Computed values

Cs2Rb2AgAuP2 in C2
functional: DFT (PBEsol)
hole mass (harmonic mean over directions): 1.813 m_e

triclinic C6Al2Cl10N2S4 in P-1, #2, ε_[001] = +2%, uniaxial
functional: rVV10
remark: doubtful
hole mass (harmonic mean over directions): 3.223 m_e

ordered SnSe0.75Te0.25, 2D sheet
functional: SCAN+rVV10
hole mass (harmonic mean over directions): 0.177 m_e

SnZnSe2 in P3m1
functional: rev-vdW-DF2
remark: doubtful: the gap is so narrow that the bands may be inverted
hole mass (harmonic mean over directions): 0.131 m_e